Calculated properties

Task: estimate the PBEsol on HSE06 geometries result for the Ti-O pair (TiAl–ON) in wurtzite aluminum nitride (space group P6_3mc, hexagonal) (charge -1, spin 3/2, about C1 symmetry, nucleus: Al with 3 N at 1.90 to 1.95 Å and 1 O at 1.91 Å, 2.85 Å from the atom with the most spin) (remark: the isotropic part lacks core polarization).
Answer: a_iso(²⁷Al) 40.2 MHz and axial part b of the aluminum-27 hyperfine interaction (A∥ = A_iso + 2b) 4.81 MHz

Q: What does r²SCAN+rVV10 on rev-vdW-DF2 geometries give for an ordered monolayer of the thiol C4H10S (R-SH → RS* + ½ H2, R = butyl) on unfunctionalized RuAl(110) (packing density 3.99 molecules/nm², 1 per supercell) (remark: not checked against measurements; r2SCAN+rVV10's magnetism here may be an artefact)?
A: The reaction energy per molecule relative to the uncoated surface and gas-phase molecules (negative = favorable) is -2.58 eV and the work function Φ of the uncoated substrate is 4.81 eV.

Q: What does r²SCAN on r²SCAN+rVV10 geometries give for a Hf atom (in a molecule with no bond to the surface; bonded to 3 N and 5 C) of intact adsorbed HfCp(NMe2)3 on Ru(0001), with a full layer of H in fcc hollows (coverage 0.99 per nm²) (remark: at best metastable, as a reacted form is lower)?
A: The atoms-in-molecules (AIM) charge on Hf in the ground state is 2.28 e.

Task: estimate the LAK on r²SCAN geometries result for an O atom (bonded to 3 In and 1 Zn; to 2 In and 1 Zn without the defect; 1.91 Å from the defect) at an O vacancy with one H 3.6 Å away (charge -1; as H on metal; the missing O was bonded to 2 In and 1 Zn; the metals nearest to the vacant site are In at 1.6 Å, In at 2.1 Å, In at 2.2 Å, Zn at 2.6 Å and Zn at 3.1 Å) in amorphous In-Ga-Zn oxide (In:Ga:Zn = 3:1:1) (remark: such values missed their lab check; a learned potential made the glass; it may ionize in a larger cell; metals trap two of the electrons, and in HSE06 such forms are almost never as stable as charge +1).
Answer: ¹⁷O NMR quadrupolar coupling parameter C_Q 3.50 MHz

Task: estimate the r²SCAN ΔSCF on HSE06 geometries result for a Hf atom (bonded to 6 O at 2.02 to 2.35 Å and 1 F at 2.17 Å; bonded to the added F; 2.9 Å into the amorphous HfO2 from the interface) at an O vacancy with added F (charge +1; 1.8 Å into the amorphous HfO2 from the interface) in a stack of a-HfO2 on a-InGaZn4O7 (remark: atoms' shifts narrowly missed their lab check; one small model of the interface; the frozen core made Hf's shifts 21% too large in test molecules).
Answer: Hf 4f binding energy shift with respect to the same atom without the defect 0.45 eV

Task: estimate the PBEsol ΔSCF on r²SCAN geometries result for the Mg-F pair (MgGa–FO) in monoclinic gallium(III) oxide (charge 0, on the O site with 3 Ga at 1.84 to 1.94 Å and the Ga site with 6 O at 1.94 to 2.07 Å, atom: F with 2 Ga at 1.91 to 2.17 Å and 1 Mg at 2.11 Å, part of the defect) (remark: such values missed their lab check, which had only other elements).
Answer: F 1s BE shift referenced to the fluorine-on-oxygen defect with charge +1 -0.25 eV

Task: estimate the ωB97M-V//r²SCAN+rVV10 result for EtSH adsorbed on bare β-Si3N4(10-10) (coverage 0.76 × 10¹⁴ cm⁻², molecular state) (remark: not checked against measurements).
Answer: energy of adsorption, negative when adsorption is favorable -1.81 eV

Task: estimate the r²SCAN+rVV10 result for the reaction P=O + HCl → P(Cl)-OH of one molecule with one P=O bond in borophosphosilicate glass with three B and two P to 14 Si (modelled as Si28B6P4O75) (at one 1.45 Å bond picked for a low transition state and for a low product, with the attacked P bonded to 4 O, and the double bond's O to 1 P, in the product) (remark: the glass is a bond-switching model).
Answer: attacked-P Bader charge 3.60 e, net Bader charge on the double-bond oxygen -1.36 e, Bader charge on the Cl atom of the molecule -0.59 e and atoms-in-molecules (AIM) net charge of the transferred hydrogen 0.64 e